Calculated properties

Crystal & Symmetry & System & Theory & Formation energy from the elements [eV atom⁻¹] & expt. \\
\hline
tin (Sn) & #139 & spin polarization neglected & r²SCAN+rVV10 & 0.12 & Sn (gray, Fd-3m): formation enthalpy = -2.1 kJ/mol (298 K, relative to white Sn) \\
MgW2CN2 & P63/mmc & - & r²SCAN & -0.78 & - \\
intermetallic Co$_{2}$Ni & #164 & - & r²SCAN & 0.02 & - \\
Ge$_{2}$N & #82 & - & r²SCAN & 0.07 & - \\